{"formula": "Po2 Rb3 S2 Ta1", "sg": "Fmm2", "xc": "r2SCAN+rVV10 shifted to the HSE06 gap", "refractive index at 589 nm (along a)": 2.25, "refractive index at 589 nm (along b)": 2.76, "refractive index at 589 nm (along c)": 2.39}
{"formula": "lithium indium vanadium chloride (LiInVCl6)", "sg": "P-31c", "xc": "r2SCAN+U shifted to the HSE06 gap", "refractive index at 589 nm (across c)": 1.92, "refractive index at 589 nm (along c)": 1.84}
{"formula": "lithium lead cadmium bromide (Li2PbCdBr6)", "sg": "R3", "xc": "r2SCAN shifted to the HSE06 gap with spin–orbit coupling", "refractive index at 589 nm (across c)": 2.17, "refractive index at 589 nm (along c)": 2.13}
{"formula": "TlLaIn2Cl6", "sg": "R3", "xc": "r2SCAN+rVV10 shifted to the HSE06 gap", "refractive index at 589 nm (across c)": 2.08, "refractive index at 589 nm (along c)": 2.15}
{"formula": "FeAlBr6", "sg": "Cm", "xc": "r2SCAN+U+rVV10 shifted to the HSE06 gap", "refractive index at 589 nm (along b)": 1.83, "refractive index at 589 nm (at 4° from a)": 1.99, "refractive index at 589 nm (nearly perpendicular to the ab plane)": 2.06}
{"formula": "BaHo2O4", "sg": "Pnma", "xc": "r2SCAN shifted to the HSE06 gap", "refractive index at 589 nm (along a)": 1.97, "refractive index at 589 nm (along b)": 2.00, "refractive index at 589 nm (along c)": 1.98}
{"formula": "potassium thallium fluoride (KTlF4)", "sg": "P3_1", "xc": "r2SCAN shifted to the HSE06 gap", "refractive index at 589 nm (across c)": 1.60, "refractive index at 589 nm (along c)": 1.57}
{"formula": "Br1 F2 I1 Ra2", "sg": "P4mm", "xc": "r2SCAN+rVV10 shifted to the HSE06 gap", "refractive index at 589 nm (across c)": 1.86, "refractive index at 589 nm (along c)": 1.85}
{"formula": "V3Mo(PO4)6", "sg": "P1", "xc": "r2SCAN+U shifted to the HSE06 gap", "refractive index at 589 nm (at 43° from c)": 2.49, "refractive index at 589 nm (at 20° from b)": 2.60, "refractive index at 589 nm (at 14° from a)": 2.69}
{"formula": "C28H26N4NiS4", "sg": "P-1", "xc": "r2SCAN+rVV10 shifted to the HSE06 gap", "refractive index at 589 nm (at 43° from b)": 1.73, "refractive index at 589 nm (at 51° from a)": 1.85, "refractive index at 589 nm (at 39° from a)": 2.09}
{"formula": "Cs1 O5 Se1 V1", "sg": "P2_1", "xc": "r2SCAN shifted to the HSE06 gap", "refractive index at 589 nm (at 29° from c)": 1.85, "refractive index at 589 nm (along b)": 1.88, "refractive index at 589 nm (at 31° from a)": 1.90}
{"formula": "F2 S1 Sr2", "sg": "P-3m1", "xc": "r2SCAN shifted to the HSE06 gap", "refractive index at 589 nm (across c)": 1.80, "refractive index at 589 nm (along c)": 1.81}